DFT results

With r²SCAN, we obtain for a Zn atom (neighbours O at 1.88, 1.89 and 1.91 Å; nearest metal Ga at 3.02 Å; 2.06 Å from the defect) at an O vacancy (charge +1; the missing O was bonded to 2 Ga and 1 Zn; nearest metals Ga at 1.8 Å, Zn at 2.1 Å, Ga at 2.5 Å, In at 3.4 Å and In at 3.7 Å) in reduced-density amorphous InGaZnO4 (ρ = 5.24 g cm⁻³) (remark: a learned potential made the glass; this form is never the stable one in HSE06) a net s spin on the atom (in its PAW sphere) of 0.001 electrons, a net p spin on the atom (in its PAW sphere) of 0.009 electrons and a net d spin on the atom (in its PAW sphere) of 0.015 electrons.